Computed values

r2SCAN+rVV10 predicts that CH4 on a c(2×2)-Cl/Cu(100) surface with half a monolayer of Cl in the fourfold hollows (coverage 0.99 per nm², intact) has a shortest nonbonded distance from adsorbate H to surface Cl of 3.02 Å and a largest change in C-H bond length on adsorption of 0.001 Å.